First-principles data

Compound, Symmetry, Case, Theory, Remark, Result
gaseous MoMeF3⁺, -, "doublet, cation of: trifluoro(methyl)molybdenum", ωB97X-D3(BJ), -, Mo-C distance 2.017 Å; shortest Mo-F distance (center to ligand) 1.770 Å; longest Mo-F distance (center to ligand) 1.784 Å; smallest C-Mo-F angle 100 degrees; largest C-Mo-F angle 103 degrees; smallest F-Mo-F angle 104 degrees
interstitially incorporated O2 molecule in amorphous-phase Ga2O3, -, "void-adjacent site where it sits as triplet O2 in charge state 0, neither O bonded to a metal", DFT-HSE06, "a learned potential made the glass; not checked against measurements, and a related check on crystals missed; one site in one model", transition level below conduction band (0/-2) 0.48 eV; transition level below conduction band (0/-1) 0.16 eV; transition level below conduction band (-1/-2) 0.79 eV
layered hexagonal (held flat) AlN with B on 16.7% of the cation sites, -, "clamped to the wurtzite phase's (0001) plane at -2% biaxial strain, one quasi-random Al40B8N48 cell", DFT-r2SCAN, not checked against measurements, lattice constant a 2.961 Å; lattice constant c 5.138 Å
the gas-phase dissociative ionization e⁻ + GaPhCl2 → GaCl2⁺ + Ph + 2 e⁻, -, -, B2GP-PLYP-D3(BJ)//ωB97X-D3(BJ), not checked against measurements, thermochemical threshold energy at 0 K 11.88 eV
orthorhombic HfO2 (hafnium oxide), "Pca2_1, No. 29", "vacancy-mediated F diffusion on the O sublattice, path: the lowest for long-range travel along one line, charge +3", DFT-r2SCAN, the pair may not be bound; a rival form or path lies close; not checked against measurements, migration barrier at a hydrostatic volume change of -1.5% 0.637 eV; migration barrier at a hydrostatic volume change of +1.5% 0.580 eV; migration barrier at -2% biaxial strain in the (001) plane 0.648 eV; migration barrier at +2% biaxial strain in the (001) plane 0.586 eV; migration barrier at -1% strain under uniaxial stress along [100] 0.589 eV; migration barrier at +1% strain under uniaxial stress along [100] 0.628 eV
asymmetric 44.4° grain boundary (1 -11 5)/(-1 -1 1) (Σ21) in fluorite CoSi2, -, -, RPBE, not checked against measurements, grain boundary energy 1 J/m²
"Si-doped t-Hf0.5Zr0.5O2 (P42/nmc, 6.25% Si on cation sites)", -, "coherent with the (111) plane of the polar phase at +2% biaxial strain, in its own most stable orientation, one SQS supercell (Hf15Zr15Si2O64)", DFT-r2SCAN, "the same calculation in r2SCAN+rVV10 missed its lab check; the tetragonal cell is distorted, and is tetragonal only on average", energy relative to the monoclinic film -40.0 meV per formula unit
low-density non-crystalline InGaZnO4 (mass density 4.75 g/cm³), -, "O atom (bonded to 2 In and 2 Zn at 1.97 to 2.23 Å), non-defective cell, melt-quench realization 2", DFT-r2SCAN, such values missed their lab check; a learned potential made the glass, quadrupole coupling C_Q of ¹⁷O 4.31 MHz; field-gradient asymmetry η 0.29
gaseous Sn2Cl4 in the saturated vapor over solid SnCl2, -, "chain structure, space group Pnma, 4 formula units per primitive cell", r2SCAN+rVV10//rev-vdW-DF2, the same calculation in rev-vdW-DF2 missed its lab check on differences between like compounds; melting and decomposition are ignored; the crystal's vibrations may need more k-points, mole fraction (at the temperature where the vapor pressure is 1 Torr) 0.28
corundum (Al2O3), -, "Zr at the Al position, charge -1, spin 1, about C3 symmetry, nucleus: O with 3 Al at 1.78 to 1.91 Å and 1 Zr at 2.12 Å, 2.12 Å from the atom with the most spin, mean of 3 alike", DFT-HSE06, -, isotropic ¹⁷O hyperfine coupling a 1.52 MHz; axial ¹⁷O hyperfine coupling b (A∥ = a + 2b) 2.10 MHz; quadrupole coupling eQVzz/h of ¹⁷O 2.44 MHz; field-gradient asymmetry η 0.75; net spin on the atom (in its Voronoi cell) 0.101 electrons; net p spin on the atom (in its PAW sphere) 0.019 electrons
bare Mo(110) vs. a-SiO2 (4.1 OH/nm²), -, "initial uptake of diethylzinc after the inhibitor (dimethylamino)trimethylsilane (100 Pa; a layer with a one-molecule gap in each cell wherever it stays), precursor supplied at 10 Pa", transition-state theory on rev-vdW-DF2//r2SCAN+rVV10 (no better than guessing on published processes), "this method missed its lab check on sticking probabilities; first steps on ideal surfaces, not a film's selectivity; one patch of a glass that a learned potential made; the slab has a lower form; this approach missed its lab check on selectivity; uptake on Mo(110) may be too high; uptake on SiO2 may be too high", log10 of the uptake rate on Mo(110) over that on SiO2 (150 °C) 8.8; log10 of the uptake rate on Mo(110) over that on SiO2 (250 °C) 8.0
a Si dangling bond (backed by three Si) near the interface of HfO2/SiO2 on Si(001), -, "0.6 Å into the Si from interface 4, the lower (001) face of Si against SiO2, total charge 0, reaction: Si• + H2 → Si-H + H", DFT-r2SCAN, "one path at one site in one model; the released atom ends up bonded, not free; an end point may not be fully relaxed; the same calculation in HSE06 missed its lab check", energy of the initial state relative to the neutral dangling bond alone and H2 in the gas 0.28 eV; reaction energy from separated reactants to separated products 1.35 eV
hydroxylated α-cristobalite SiO2(101) with 4.9 single silanols per nm², -, "etch step (*O)3SiH + H2O(g) → (*O)2SiH(OH) + *OH (H2O breaking the Si-O back bond), cell area 1.63 nm²", r2SCAN+rVV10, not checked against measurements, "adsorption energy before reaction (negative if bound) -0.66 eV; reaction energy (from the separated reactants to the product) 0.37 eV; reaction energy (from the separated reactants to the product, at the best site found) -0.18 eV"
Si-N bond breaking by HF2⁻(aq) in SiBN modeled as a Si(NH2)3-NHBH2 cluster, -, "3 additional explicit H₂O, etchant at 1 mol L⁻¹, alternative pathway (associative) rather than the lowest found", r2SCAN-D4/SMD//B3LYP-D4, this method missed its lab check; ωB97M-V's Si-N barriers are far below those from measured etch rates, Gibbs energy barrier at 25 °C (largest rise from the reactants or any minimum reached first) 92.2 kJ/mol
gaseous c-C3F6, -, name: hexafluorocyclopropane, binary-encounter-Bethe (BEB) theory on Hartree-Fock orbitals with an ωB97M-V threshold, not checked against measurements, total electron-impact ionization cross section at 15 eV 0.301 Å²; total electron-impact ionization cross section at 20 eV 0.852 Å²; total electron-impact ionization cross section at 30 eV 3.43 Å²; total electron-impact ionization cross section at 50 eV 6.94 Å²; total electron-impact ionization cross section at 70 eV 8.62 Å²; total electron-impact ionization cross section at 100 eV 9.53 Å²
clean (110) facet of Mo, -, "full inhibitor layer of 1,3-dimethylimidazol-2-ylidene (bound by IMe → C5H7N2* + ½ H2), lateral cell area 1.54 nm², 2.6 molecules per square nanometre", r2SCAN+rVV10, -, mean length of the C-Mo bonds to the surface 2.40 Å; mean length of the N-Mo bonds to the surface 2.15 Å; mean Bader charge of a molecule's largest adsorbed fragment -1.41 e; change in the cell's dipole moment from the uninhibited surface (positive if its positive end points outward) 2.01 e Å
"Si0.5Ge0.5(100)-(2×1), with one H on each dimer atom, after replacing 3.3 H per nm² by Cl", -, "removal of one surface atom as GeCl4(g), 1.23 nm² cell", RPBE//r2SCAN+rVV10, not checked against measurements; an upper bound; one random arrangement of the alloy, "removal energy (at the easiest site found, with any ligands taken from the surface) 6.62 eV"
O(2×2)/Ru(0001) surface with hcp-site O at 1/4 ML coverage, -, "surface Ru atom (bonded to 9 Ru, and to Cl of the adsorbate; 1.2 Å below the adsorbate-free surface's top heavy atom; one of 2 alike) beside the adsorbed product of the step MoO2Cl2 → MoO2Cl* + Cl*, 0.99 nm⁻² coverage", r2SCAN on r2SCAN+rVV10 geometries, the product may have lower forms, "Bader charge of Ru (ground state) 0.10 e; Bader charge of Ru (with the core hole, counting its charge) -0.19 e; range of the initial-state Ru 3d5/2 shifts over the like atoms (highest less lowest) 0.15 eV"
the aqueous cleavage of the Si-Si bond of Si(SiH3)(CH3)(OH)-SiH3 (a cluster model of silicon with carbon) by OH⁻, -, "3 further explicit waters, etchant at 1 mol/L, an alternative to the lowest path found, direct path with no adduct", LC-ωPBE-D3(BJ)/SMD//B3LYP-D4, this method missed its lab check, Gibbs energy barrier at 25 °C (largest rise from the reactants or any minimum reached first) 69.4 kJ/mol
In-doped polar orthorhombic ZrO2 (Pca2₁) with In on 6.25% of cation sites and charge-compensating vacancies on 1.56% of O sites, -, "(001) layer biaxially strained by 0%, one Zr30In2O63 quasirandom cell, no configurational averaging", r2SCAN+rVV10, -, density 6.056 g/cm³; effective polar phonon frequency 303 cm-1
amorphous Si3N4 with 4.3 NH2 and 4.3 NH per nm², -, "MoO2Cl2 adsorbed on a full inhibitor layer of acetylacetone (enol) (bound by Hacac + NH2* → C5H7O2* + NH3; 3.4 per nm²), less one molecule per cell,, 1.16 nm² cell, gas at 10 Pa", transition-state theory on rev-vdW-DF2//r2SCAN+rVV10, not checked against measurements; one patch of a glass that a learned potential made; the slab has a lower form; with estimated vibrations, "log10 of the equilibrium fractional coverage by the intact molecule, ignoring reactions (400 °C) -8.2"
amorphous Ga-Zn-O with Ga:Zn = 2:1, -, "Zn atom (bonded to 5 O; 3.73 Å from the defect) at an O vacancy holding one H (charge -1; as H on metal; the missing O was bonded to 2 Ga and 1 Zn; nearest metals Ga at 1.3 Å, Ga at 2.0 Å, Zn at 2.1 Å, Ga at 3.1 Å and Ga at 3.3 Å)", DFT-r2SCAN, "not checked against measurements; a learned potential made the glass; metals trap two of the electrons, and in HSE06 such forms are almost never as stable as charge +1; without the cell's charged background, about 0.2 eV higher per unit of positive charge; with the core hole its sign may differ", initial-state Zn 1s binding-energy shift (relative to its element's mean in the defect-free film) 0.38 eV; initial-state Zn 1s binding-energy shift (relative to the same atom without the defect) 0.11 eV
bare wurtzite ZnO(10-10), -, "reaction Zn(tfac)2* + 2 H* (on O) → Zn vacancy holding 2 H + Zn(tfac)2(g) (tfac = trifluoroacetylacetonate) at a top Zn atom (originally bonded to 3 O), 1.34 nm² cell", r2SCAN+rVV10, not checked against measurements; a state may be metastable; crowded by its periodic images, desorption energy of the etch product 3.27 eV
cubic GaAs (gallium arsenide), "F-43m, No. 216", "uniaxial tension along [100] superimposed on a constant hydrostatic pressure of 8 GPa, other stress components relaxed, stress and strain relative to the hydrostatic state", RPBE, not checked against measurements; in r2SCAN an instability sets in before the peak, ideal tensile strength (first peak of the true stress) 20.3 GPa; engineering tensile strain at the peak stress 27.5 %
YGe3, Cmcm, "r2SCAN structure, axes c < a < b", DFT-PBEsol, -, mean Fermi velocity 8.52 ×10⁵ m/s
bare Cu(111), -, "reaction Mo(MeCp)(CO)2(NO) → O* + C8H7MoNO2* (Mo(MeCp)(CO)2(NO) = dicarbonyl(methylcyclopentadienyl)(nitrosyl)molybdenum), 0.88 nm² cell", r2SCAN+rVV10, -, N-O distance at the transition state (a bond that the reaction breaks) 1.74 Å; lower bound on the transition state's imaginary frequency 460 cm-1; zero-point correction to the transition-state energy (relative to the separated reactants) -0.10 eV
formation of 2 O* from surface-bound O2 on the (111) facet of Rh with CH2CHCH2 already adsorbed at an areal density of 3.0 nm⁻², -, A = 1.01 nm², RPBE//rev-vdW-DF2, any barrier to entering the layer is left out, energy of the transition state relative to the gas-phase reactant -0.76 eV
"near-interfacial V_O defect with one F atom added, a-HfO2 on a-InGaZnO4", -, distance from interface 1 into the amorphous InGaZnO4: 6.3 Å, HISS, one site in one model; not checked against measurements, binding energy (positive if bound) relative to a free F atom (charge +1 before and after) 6.06 eV
fivefold-coordinated site on the α-AlF3 (01-12) surface, -, "reaction Al* + 3 F* + 2 CH3CN(g) → Al vacancy + AlF3(CH3CN)2(g) at a top Al atom (originally bonded to 5 F), cell area 1.92 nm²", HSE06-D3(BJ)//r2SCAN+rVV10, not checked against measurements, overall reaction energy per atom removed 3.39 eV
GaN (gallium nitride), -, "As hopping between interstitial positions, path: the lowest for long-range travel within one plane, charge +3", DFT-r2SCAN, a rival form or path lies close; not checked against measurements, lowest principal value of the saddle's elastic dipole less the ground state's orientation average (positive if it expands the crystal) -15.0 eV; middle principal value of the saddle's elastic dipole less the ground state's orientation average (positive if it expands the crystal) 2.2 eV; highest principal value of the saddle's elastic dipole less the ground state's orientation average (positive if it expands the crystal) 14.6 eV
amorphous Ta2O5 with 4.7 OH per nm², -, "reaction MoO2Br2 → MoO2Br* + Br*, 1.27 nm² cell", r2SCAN+rVV10, this method missed its lab check on barriers; a higher saddle may lie on the way; one patch of a glass that a learned potential made; other bonds change too; the saddle may be that of another motion; the slab has a lower form, transition-state energy (relative to the separated reactants) -1.44 eV
an N dangling bond (backed by three Ga) near the interface of Si3N4 on the polar faces of GaN, -, "1.0 Å into the GaN from interface 2, the N face, (000-1), of GaN against Si3N4", DFT-r2SCAN, one site in one model; shallow levels aren't counted; the defect moves or rebonds away from this site; a nearby site is lower; a lower state of another sort isn't counted, stable charge with the Fermi level at the VBM of GaN 0.00 e; stable charge with the Fermi level at the CBM of GaN -1 e